Task: estimate the r²SCAN with HSE06 band edges result for an As_O center in rutile SnO₂ (in the growth that favours it most, with chemical potentials relative to the elements of -0.01 eV for As and -2.73 eV for O) (remark: an unsure finite-size correction; not checked against measurements).
Answer: defect formation energy ΔH_D,q (q = +7, E_F = E_V) -5.76 eV, defect formation energy ΔH_D,q (q = +5, E_F = E_V) -6.46 eV and formation energy ΔE_f with the Fermi level at the center of the bandgap 0.67 eV